Computed values

HSE06-D3(BJ)//r2SCAN+rVV10 run on H/Ge(100)-(2×1) with H-Ge-Ge-H dimers, etch step (*Ge)2(*GeH)GeH + NH3(g) → (*Ge)(*GeH)GeH(NH2) + *GeH (NH3 breaking the Ge-Ge back bond), A_cell = 1.28 nm² (remark: not checked against measurements) finished: binding energy of the reactant to the surface (negative if bound) = -0.28 eV, energy of reaction (infinitely separated reactants to product) = 1.01 eV
rev-vdW-DF2//r2SCAN+rVV10 run on bare Si(100), with buckled dimers (p(2×2)), reaction N2H4 → NHNH2* + H* (dissociative adsorption), 1.18 nm² cell (remark: not checked against measurements) finished: initial-state adsorption energy ΔE_ads (negative if energetically favourable) = -1.69 eV, energy change on forming the product from the separated reactants = -1.99 eV, reaction energy (from the separated reactants to the product, at the best site found) = -2.50 eV
ωB97M-V//r2SCAN+rVV10 run on silanol-terminated SiO2(101) in the α-cristobalite structure, αOH = 4.9 OH/nm² (single silanols only), reaction O-Si(nPr)(OMe)2* + H → O-Si(OMe)2* + C3H8 (ligand's removal by a hydrogen atom; following O-H* + Si(nPr)(OMe)3 → O-Si(nPr)(OMe)2* + MeOH; the grafted Si is bonded to one O of the surface), in-plane supercell area 1.63 nm² (remark: not checked against measurements) finished: binding energy before reaction (negative if bound) = 0.03 eV, energy change on going from the separated reactants to the separated products = -0.16 eV, E_rxn with the gaseous product still adsorbed, relative to the separated reactants = -0.49 eV, energy required to desorb the gaseous product = 0.33 eV
HSE06-D3(BJ)//r2SCAN+rVV10 run on 2×1-reconstructed Si(001), otherwise H-terminated, reaction SnH4(g) → SnH3* + H* (dissociative adsorption; SnH3 goes to the Ge atom and H to the Si atom) at the two atoms of one dimer (bare Si and bare Ge), in-plane supercell area 2.36 nm² (remark: not checked against measurements) finished: binding energy before reaction (negative if bound) = -0.81 eV, E_rxn (product vs. separated reactants) = -2.62 eV
HSE06-D3(BJ)//r2SCAN+rVV10 run on fluorinated alpha-Al2O3(0001), 15.3 F/nm², ligand transfer F* + AlCl(CH3)2 → Cl* + AlF(CH3)2, which hands Cl to a top Al atom (originally bonded to 3 O and 3 F; already with 1 Cl in place of as many F), 1.37 nm² slab cell (remark: not checked against measurements) finished: initial-state adsorption energy E_ads (negative values indicate binding) = -0.51 eV, energy of the separated products relative to the separated reactants, in the most stable surface configuration found = 0.97 eV
rev-vdW-DF2//r2SCAN+rVV10 run on hydroxylated rutile SnO2(110), with 4.7 terminal OH and 4.7 bridging OH per nm², reaction O-H* + InEt3 → O-InEt2* + C2H6 (first ligand exchange), 1.29 nm² cell (remark: not checked against measurements; other bonds change too; sensitive to the slab's thickness) finished: binding energy before reaction (negative if bound) = -0.71 eV, energy change on going from the separated reactants to the separated products = -1.90 eV, E_rxn with the gaseous product still adsorbed, relative to the separated reactants = -2.13 eV, energy required to desorb the gaseous product = 0.22 eV
rev-vdW-DF2//r2SCAN+rVV10 run on β-Si3N4(0001) with 6.0 NH2 and 6.0 NH per nm², etch step (*N)2(*NH)Ge(NH2) + HF(g) → (*N)2(*NH)GeF + NH3(g) (HF replacing NH2; Ge in place of the reacting Si atom), 1.50 nm² cell (remark: not checked against measurements) finished: binding energy of the reactant to the surface (negative if bound) = -0.75 eV, ΣE(isolated products) − ΣE(isolated reactants) = -0.59 eV, energy of reaction from infinitely separated reactants to surface-bound products prior to desorption = -0.89 eV, E_des of the gaseous product = 0.30 eV
ωB97M-V//r2SCAN+rVV10 run on ZrO2(-111) (monoclinic, fluorinated surface, 18.0 F/nm²), ligand transfer F* + SiHCl(CH3)2 → Cl* + SiHF(CH3)2, which hands Cl to a top Zr atom (originally bonded to 5 F and 3 O), 1.33 nm² slab cell (remark: not checked against measurements; the starting site has a lower form; the surface is metastable, as it has a lower form) finished: initial-state adsorption energy E_ads (negative values indicate binding) = -0.69 eV, energy change from the separated reactants to the products as adsorbed, desorption not included = 0.34 eV